DFT results

Compound & Case & Functional & Remark & Energy of the heaped or upright form less the flat-lying form [eV] \\
\hline
Au cluster of 6 atoms on the hydroxylated α-Al2O3(0001) surface, with 15.3 bridging OH per nm² & no reaction with the surface & r²SCAN+rVV10 & this method missed its lab check; a larger cell may hold a lower, longer shape; the flat form isn't level & 0.03 \\
Pd_6 adsorbed on the (2×2) O(hcp)/Ru(0001) surface at 0.25 ML O coverage & no reaction with the surface & r²SCAN+rVV10 & this method missed its lab check; a larger cell may hold a lower, longer shape; rests on an intact structure that is metastable against reacting with the surface; the slab's magnetism may be an artefact & 0.89 \\
Sb_4 on clean GaN(10-10) & no reaction with the surface & rev-vdW-DF2 & the same calculation in r2SCAN+rVV10 missed its lab check & 0.98 \\
Mo_5 supported on α-cristobalite SiO2(101) at a surface NH2 coverage of 4.9 nm⁻² & no reaction with the surface & rev-vdW-DF2 & the same calculation in r2SCAN+rVV10 missed its lab check; may include a change of the surface itself; rests on an intact structure that is metastable against reacting with the surface; the surface is metastable, as it has a lower form & -1.50 \\
Ru_6 on clean NiAl(110) & no reaction with the surface & RPBE & the same calculation in r2SCAN+rVV10 missed its lab check; a larger cell may hold a lower, longer shape; its magnetic state differs between methods & 0.62 \\
adsorbed Ir cluster of size n = 2 on Cu(100) & no reaction with the surface & r²SCAN+rVV10 & this method missed its lab check & 2.45 \\
a 4-atom Cu cluster on Ag(111) & unreacted with the surface & PBEsol & the same calculation in r2SCAN+rVV10 missed its lab check & 0.44 \\
cluster of 6 Au atoms on a WS2 monolayer & no reaction with the surface & PBEsol & the same calculation in r2SCAN+rVV10 missed its lab check; the flat form isn't level & -0.38 \\